wurtzite beryllium telluride was studied in QSGW with the vertex, where its band gap by QSGW with the vertex equals 3.26 eV and its least direct gap by QSGW with the vertex equals 4.16 eV. In experiments on BeTe (F-43m), the band gap is 2.8 eV and the smallest direct gap is 4.1 eV (298 K).